Task: estimate the r²SCAN+rVV10 with HSE06 band edges result for Ga on As's site in monoclinic As2Se3 (P21/c) (on the 4e site with 3 Se neighbours at a mean 2.42 Å) (remark: a further charge may be stable; a charge may not be stable).
Answer: highest stable charge q 0.00 e

Task: estimate the DD-RSH-CAM result for Al in an interstitial position (Al_i) in InP (remark: a lower state may be missing; this method missed its lab check).
Answer: highest stable charge q 3 e and lowest stable defect charge state 0.00 e

Task: estimate the hybrid DFT (HSE06) result for Ge on Y's site in cubic Y2O3 (Ia-3) (on the 8a site with 6 O neighbours at a mean 2.28 Å) (remark: this method missed its lab check).
Answer: highest stable charge q 1 e and lowest stable defect charge state -1 e

Task: estimate the DD-RSH-CAM result for B at the W position (BW) in 2H-WS2 (remark: this method missed its lab check).
Answer: highest stable charge q 0.00 e and lowest stable defect charge state -2 e

Q: What does DD-RSH-CAM give for Zr at the In position (ZrIn) in InSb (remark: this method missed its lab check)?
A: The highest stable charge q is 1 e and the lowest stable defect charge state is 0.00 e.

Task: estimate the DD-RSH-CAM result for Cl at the Sb position (ClSb) in AlSb.
Answer: highest stable charge q 2 e

Task: estimate the DD-RSH-CAM result for Au on Cd's site in zinc-blende CdTe (F-43m) (remark: a further charge may be stable; this method missed its lab check).
Answer: highest stable charge q 0.00 e and lowest stable defect charge state -1 e

Q: What does hybrid DFT (HSE06) give for H at the O position (HO) in ordered PbZr0.5Ti0.5O3 (R3m) (occupying the 9b position, with site-to-neighbor distances to 1 Ti and 1 Zr averaging 2.05 Å) (remark: this method missed its lab check)?
A: The highest stable charge q is 1 e.

Q: What does r²SCAN+rVV10 with HSE06 band edges give for Si on Hf's site in 1T-HfS2 (P-3m1) (remark: a charge may not be stable; a further charge may be stable)?
A: The highest stable charge q is 2 e and the lowest stable defect charge state is -2 e.

Task: estimate the hybrid DFT (HSE06) result for Cu at the Ti position (CuTi) in rhombohedral TiBaO3 (remark: a further charge may be stable; this method missed its lab check).
Answer: highest stable charge q 0.00 e and lowest stable defect charge state -3 e

Q: What does r²SCAN with HSE06 band edges give for Sb at the Al position (SbAl) in AlAs?
A: The highest stable charge q is 2 e and the lowest stable defect charge state is 0.00 e.

Task: estimate the r²SCAN with HSE06 band edges result for interstitial Na in ScAl7N8 (Cm) (an ordered alloy) (remark: a lower state may be missing; a further charge may be stable).
Answer: highest stable charge q 1 e and lowest stable defect charge state 0.00 e